Calculated properties

When Ru(C2H5)Cp(CO)2 adsorbed on Ru(10-15) precovered with 11.8 H per nm² (supercell area of 1.69 nm²) is calculated with r2SCAN+rVV10//rev-vdW-DF2 (remark: the same calculation in rev-vdW-DF2 missed its lab check on clean surfaces; it binds differently on the clean surface), the change in adsorption energy from the clean surface (positive if weaker) is 1.42 eV.
When Cu migration by the interstitial mechanism in wurtzite BeO [P63mc] (path: the lowest for long-range travel within one plane, charge 0) is calculated with DFT-PBEsol (remark: a rival form or path lies close; not checked against measurements), the migration volume (positive if pressure raises the barrier) is 1.3 Å³.
We ran r2SCAN with half a core hole on an O atom (neighbours Ga at 1.96 Å (which has 5 O), Zn at 2.06 Å (5 O), In at 2.11 Å (5 O), In at 2.32 Å (5 O); 2.42 Å from the defect) at an O vacancy (charge +2; the missing O was bonded to 2 In, 1 Ga and 1 Zn; nearest metals In at 2.1 Å, Ga at 2.2 Å, In at 2.3 Å, Zn at 2.6 Å and In at 3.2 Å) in non-crystalline In–Ga–Zn oxide with [In]:[Ga]:[Zn] = 2:3:1 (1 eV broadening, energies calibrated against the measured ZnO peak) (remark: such values missed their lab check; a learned potential made the glass) and found that its onset of the O K-edge absorption (where the cross-section reaches 0.25 Mb) is 531.71 eV, its centroid of the O K-edge absorption (over 528 to 548 eV) is 538.58 eV, its peak energy of the O K-edge absorption (1st of 2 peaks) is 535.2 eV and its peak energy of the O K-edge absorption (2nd of 2 peaks) is 545.4 eV.
When Mg_Si-Sc_Si in 4H-silicon carbide (most stable geometry for each charge state) is calculated with DFT-HSE06 (remark: the spin is unsure; not checked against measurements), the lowest principal value of the elastic dipole (positive if it expands the crystal) (charge +1, Fermi level at the valence band top) is 15.7 eV, the middle principal value of the elastic dipole (positive if it expands the crystal) (charge +1, Fermi level at the valence band top) is 28.6 eV and the highest principal value of the elastic dipole (positive if it expands the crystal) (charge +1, Fermi level at the valence band top) is 29.0 eV.
When wurtzite ZnS containing 50 at.% cadmium relative to total cations (zero pressure, one Zn24Cd24S48 SQS) is calculated with DFT-r2SCAN (remark: not checked against measurements), the longitudinal sound speed along c at open circuit is 5.11 km/s.
We ran r2SCAN on r2SCAN+rVV10 geometries on a C atom (in C8H19N2Ta; bonded to 2 H, N and C; one of 2 alike) of the adsorbed product of the step O-H* + O-Ta(NtBu)(NEt2)2* → (O)2Ta(NtBu)(NEt2)* + HNEt2 (earlier: Ta(NtBu)(NEt2)3 binds at O-H and loses NEt2 as HNEt2) on a-InGaZnO4 functionalized with OH at 6.9 groups/nm² (at a coverage of 0.86/nm²) (remark: one small patch, and a learned potential made the glass; the surface is metastable, as it has a lower form; the product may have lower forms) and found that its Bader charge of C (ground state) is 0.39 e, its Bader charge of C (with the core hole, counting its charge) is -0.75 e, its adsorbate's gain of Bader electrons with the core hole (which overstates the charge transfer) is 0.16 and its range of the initial-state C 1s shifts over the like atoms (highest less lowest) is 0.18 eV.
When C_Al-Zr_Al in alpha-aluminium oxide [R-3c, #167] (charge +2, atom: Zr with 6 O at 2.03 to 2.07 Å, part of the defect) is calculated with DFT-r2SCAN, the Bader charge of Zr (ground state) is 2.66 e.
When strontium and tungsten co-doped tetragonal-phase Hf0.5Zr0.5O2 (P42/nmc), at 3.12% and 3.12% of cation sites, respectively (zero pressure, one Hf15Zr15SrWO64 SQS) is calculated with r2SCAN+rVV10, the effective coordination number of W is 4.3, the mean bond length of W is 1.837 Å, the effective coordination number of O is 3.2 and the mean bond length of O is 2.128 Å.
We ran B3LYP-D4/C-PCM with 12 explicit outer waters on the water-solvated [ReO3(C4H5O6)(H2O)] complex (octahedral, singlet, ligand bound by 1 alcohol O and 1 carboxyl O, protonated at alcohol O and carboxyl O ×2; ligand, in any protonation state: L-tartrate) and found that its mean bond length from Re to the ligand's alcohol O is 1.971 Å, its mean bond length from Re to the ligand's carboxyl O is 2.290 Å, its mean bond length from Re to oxo is 1.725 Å, its mean bond length from Re to water is 2.273 Å, its number of hydrogen bonds donated to the outer waters is 4 and its number of hydrogen bonds accepted from the outer waters is 4.
We ran DD-r2SCAN on Nb on Zr's site next to a vacancy of O in monoclinic ZrO2 [P21/c] (in its lowest form at each charge) (remark: not checked against measurements) and found that its relaxation volume (charge 0) is -3.2 Å³.
We ran r2SCAN+rVV10 on (Be, Ge)-codoped w-GaN with Be on 25% and Ge on 25% of cation sites (zero pressure, one Ga24Be12Ge12N48 SQS) and found that its effective coordination number of Ga is 3.9, its mean bond length of Ga is 1.929 Å, its effective coordination number of Be is 3.8, its mean bond length of Be is 1.794 Å, its effective coordination number of Ge is 3.9 and its mean bond length of Ge is 1.866 Å.
When Ga_Hf-H_i in ordered Hf0.5Zr0.5O2 [Pc, #7] (polar orthorhombic phase, Hf and Zr in alternate (001) planes, charge +1, spin 1/2, about C1 symmetry, nucleus: O with 2 Hf at 2.05 to 2.12 Å and 1 Zr at 2.16 Å, 4.86 Å from the atom with the most spin) is calculated with PBEsol on HSE06 geometries (remark: a lower, rearranged state exists), the isotropic ¹⁷O hyperfine coupling a is -3.32 MHz, the axial ¹⁷O hyperfine coupling b (A∥ = a + 2b) is -7.31 MHz, the quadrupole coupling eQVzz/h of ¹⁷O is 0.72 MHz and the net spin on the atom (in its Voronoi cell) is 0.046 electrons.
We ran rev-vdW-DF2 on (CH3)2NNH2 adsorbed on Ir(111) precovered with 7.8 NH per nm² (1.03 nm² cell) (remark: the layer has a lower arrangement that the search missed) and found that its net Bader charge on the adsorbate is -0.02 e, its work function change on adsorption is -0.06 eV and its highest harmonic wavenumber of the adsorbate is 3237 cm-1.
When the dissociation of adsorbed CH3CH2OH into adsorbed CH2CH2OH and H on Rh(111) with 1.9 preadsorbed Cp ligands per nm² (supercell area of 1.57 nm²) is calculated with RPBE//rev-vdW-DF2 (remark: any barrier to entering the layer is left out), the energy of the transition state relative to the gas-phase reactant is 1.29 eV.
When thermal ALD of TiN on N/Ti-terminated TiN(100) from Ti(N(CH3)2)3Cp, then H2, then NH3 (doses: 10 Pa for 2 s then 100 Pa for 10 s then 100 Pa for 10 s, with 5 s purges) is calculated with a mean-field microkinetic model on optB88-vdW//rev-vdW-DF2 (worse than guessing on published processes) (remark: this model missed its lab check; the model lacks some of a nitride's states, so a lack of growth may be false; growth from the precursor alone may be false; the model has no sink for the precursor's carbon, so any that stays limits growth; unlimited, CVD-like growth from an endless supply of gas, with solid C favoured), the net N growth per cycle (400 °C) is 1.5 atoms/nm² and the net Ti growth per cycle (400 °C) is 1.5 atoms/nm².
When a Zn atom (bonded to 4 O at 1.85 to 2.21 Å) in amorphous indium zinc oxide with an atomic In:Zn ratio of 1:3 (sample 6, generated by quenching, no defect introduced) is calculated with DFT-r2SCAN (remark: such values missed their lab check; a learned potential made the glass), the quadrupole coupling C_Q of ⁶⁷Zn is -37.6 MHz and the field-gradient asymmetry η is 0.47.
We ran DFT-HSE06 on Ga_Al-O_N in w-aluminum nitride (charge 0, spin 1/2, about Cs symmetry, nucleus: Al with 4 N at 1.87 to 1.90 Å, 3.09 Å from the atom with the most spin, mean of 2 alike) (remark: this charge is never the stable one; the isotropic part lacks core polarization) and found that its isotropic ²⁷Al hyperfine coupling a is 18.5 MHz and its axial ²⁷Al hyperfine coupling b (A∥ = a + 2b) is 1.00 MHz.
When gaseous Y(NMe2)2(OH) (name: bis(dimethylamido)(hydroxo)yttrium) is calculated with binary-encounter-Bethe (BEB) theory on Hartree-Fock orbitals with an ωB97M-V threshold (remark: not checked against measurements), the peak total electron-impact ionization cross section is 22.1 Å² and the electron energy at the peak of the ionization cross section is 77 eV.
When Ta_Sn-Zn_Sn in rutile stannic oxide (charge 0, spin 1/2, about Cs symmetry, nucleus: Sn with 6 O at 2.01 to 2.08 Å, 4.7 Å from the atom with the most spin) is calculated with r2SCAN on HSE06 geometries, the net spin on the atom (in its Voronoi cell) is -0.001 electrons.
When an orthorhombic (Pca2_1) Hf0.5Zr0.5O2(001) ferroelectric capacitor with Ta-terminated TaN(111) electrodes at zero bias (8 cation layers thick, ordered alloy, rock-salt TaN strained to match the film, abrupt interfaces, single domain, polarization referenced to cubic fluorite, 1/2 extra F per outermost cation at the top interface, polarization pointing toward that interface) is calculated with r2SCAN+rVV10 (remark: the same calculation in HSE06 missed its lab check; an electrode reconstructed), the electron barrier (interface that the polarization points away from) is 1.02 eV, the electron barrier (interface that the polarization points toward) is 0.79 eV, the hole barrier (interface that the polarization points away from) is 3.60 eV and the hole barrier (interface that the polarization points toward) is 3.83 eV.
We ran r2SCAN+rVV10 on the band of the Hf-N stretch of N bonded to two C and Hf (3 modes per cell) at the reacting site after the step O-H* + Hf(NEtMe)4 → O-Hf(NEtMe)3* + HNEtMe on (OH + H)/Si(100)-(2×1) with one pair on every dimer and all pairs oriented alike along the row (1.2 nm² surface cell) (remark: the product may have lower forms) and found that its harmonic wavenumber of the band's lowest mode is 519 cm-1 and its harmonic wavenumber of the band's highest mode is 579 cm-1.
When N on O's site next to Zr on Sc's site in cubic Sc2O3 [Ia-3] (charge -2, on the Sc site with 6 O at 2.08 to 2.16 Å, atom: N with 3 Sc at 2.07 to 2.10 Å and 1 Zr at 2.10 Å, part of the defect) is calculated with HSE06 ΔSCF on r2SCAN geometries (remark: such values missed their lab check), the core-level N 1s binding-energy shift (relative to N on O's site at charge -1) is 0.07 eV.
We ran PBEsol at r2SCAN's lattice on C_N-Mg_B in c-boron nitride (charge 0, C3v symmetry, atom: the defect's C, with 3 B and 1 Mg as neighbours) and found that its single-atom (Einstein) wavenumber (stiffest axis, with all other atoms held) is 930 cm-1.
When a C atom (bonded to 2 H and 2 C) of intact adsorbed CpH on pristine Mo(110) (at a coverage of 0.89/nm²) is calculated with r2SCAN on r2SCAN+rVV10 geometries, the Bader charge of C (ground state) is 0.05 e, the Bader charge of C (with the core hole, counting its charge) is -1.08 e and the adsorbate's gain of Bader electrons with the core hole (which overstates the charge transfer) is 0.65.
When Sn randomly substituted for Al in ruthenium aluminide [Pm-3m, #221] (mean over directions with stationary atoms, defect-to-lattice-site ratio 11.8:100, or 24% of the aluminum positions) is calculated with r2SCAN + Kubo-Greenwood on PBEsol geometries, the residual resistivity is 2.9 μΩ cm and the residual resistivity per defect concentration is 0.25 μΩ cm per % of sites.
We ran rev-vdW-DF2 on the band of the scissor of NH2 bonded to Hf and Si (mixed with the scissor of NH2 bonded to Hf; 3 modes per cell) at the reacting site before the step N-HfCl(NH2)2* + NH3 → N-Hf(NH2)3* + HCl (earlier: HfCl4 binds at N-H and loses Cl as HCl, then NH3 replaces the grafted group's Cl with NH2, releasing HCl (twice)) on β-Si3N4(0001) with 6.0 NH2 and 6.0 NH per nm² (1.5 nm² cell) (remark: not checked against measurements) and found that its infrared intensity (per cell, field normal to the surface) is 20 km/mol.
When Mg_In-Zn_In in cubic indium sesquioxide (charge -1, spin 1/2, on the In site with 6 O at a mean 2.18 Å and the In site with 6 O at a mean 2.19 Å, about C1 symmetry, nucleus: In with 6 O at 2.15 to 2.20 Å, 2.17 Å from the atom with the most spin) is calculated with DD-PBE0 on HSE06 geometries (remark: this charge is never the stable one; the isotropic part lacks core polarization), the isotropic ¹¹⁵In hyperfine coupling a is -112 MHz and the axial ¹¹⁵In hyperfine coupling b (A∥ = a + 2b) is -2.87 MHz.
When Rh(CH2CHCH2)(CO) adsorbed on the Si-terminated (011) surface of MnP-type RhSi (axes b < a < c) with 15.2 Si per nm² adsorbed beforehand (supercell area of 1.58 nm²) is calculated with r2SCAN+rVV10//rev-vdW-DF2 (remark: the same calculation in rev-vdW-DF2 missed its lab check on clean surfaces), the formation energy (against Rh(s), CH4(g), H2O(g) and H2(g)) is 3.91 eV.
When a HfSe2-supported HfSSe layer (Se-Hf-S bottom to top) in AbC BcA registry (bottom-up stacking notation, uppercase anions, strained into a commensurate 1×1 cell) is calculated with HSE06-D3(BJ) on r2SCAN+rVV10 geometries (remark: not checked against measurements; sensitive to the layer spacing, which this method didn't relax), the energy relative to AbC AbC stacking is 38.90 meV per unit cell.
When a bilayer of MoSiGeN4 (N-Si-N-Mo-N-Ge-N from the bottom) in AbBcBbA BaAcAaB stacking (stacking sequence read from the bottom up, capital letters denote anions) is calculated with rev-vdW-DF2 (remark: not checked against measurements), the valence band maximum relative to the vacuum above is -5.942 eV and the conduction band minimum relative to the vacuum above is -5.191 eV.
We ran PBEsol on r2SCAN geometries on an extra Sn atom in organosilicate glass (SiCOH) with one methyl group to each Si (Fermi level at mid-gap) (remark: not checked against measurements; the glass is a bond-switching model; a higher charge may be more stable; no lower charge was tried) and found that its most stable charge state is 0.00 e.
We ran r2SCAN molecular dynamics on one impact of a neutral 25 eV Br atom on uncovered (-111) face of HfO2 in the monoclinic phase (normally incident, aim offset 0.1 Å from the highest Hf atom, line passing O (at the top) at 1.69 Å and Hf (0.9 Å below the top) at 0.10 Å, slab 0 K) (remark: not checked against measurements; the total energy wasn't well conserved; one trajectory, not a mean) and found that its kinetic energy of the reflected Br is 3.54 eV and its share of its energy that the reflected Br keeps is 14.2 %.